{"formula": "Fr2NbSeI4Cl", "sg": "I4mm, #107", "xc": "hybrid DFT (HSE06)", "remark": "doubtful: it includes the strain energy of another functional's geometry", "Fr2NbSeCl5–Fr2NbSeI5 mixing energy (I4mm endmembers as reference) [meV atom⁻¹]": 13.73}